compound; space group; method; modulus of rigidity (Hill average) [GPa]; polycrystalline Young's modulus (Hill) [GPa]; second-order elastic constant C11 [GPa]; second-order elastic constant C12 [GPa]; second-order elastic constant C13 [GPa]; second-order elastic constant C33 [GPa]
ZnSiN2 (zinc silicon nitride); R3m; PET-MAD-S 1.6 (machine-learned potential); 99.22; 252.7; 348.7; 113.4; 95.03; 368.7